| crystal | space group | theory | bulk modulus K [GPa] |
|---|---|---|---|
| ScSbO3 | R3m | DFT (r2SCAN) | 88 |
| Sr2Sn | Pnma | DFT (r2SCAN) | 27 |
| LiNiNbO4 | P4322 | r2SCAN+U | 123 |
| potassium tetraselenotungstate (K2WSe4) | Pnma | r2SCAN+rVV10 | 19 |
| La9In3C2 | P-3m1 | DFT (r2SCAN) | 44 |
| Sc2InN | P63/mmc | DFT (r2SCAN) | 108 |
| Sr3Sb2Te2S4 | R-3m | r2SCAN+rVV10 | 39 |
| Li6MgPd12 | R-3 | r2SCAN+rVV10 | 112 |
| Ba2Al3Ge | Pmm2 | DFT (r2SCAN) | 43 |
| Nb2AsS10 | P21212 | r2SCAN+D4 | 15 |
| NaCaTiTaO6 | Pc | r2SCAN+rVV10 | 169 |
| LaWO4Cl | Pnma | DFT (r2SCAN) | 76 |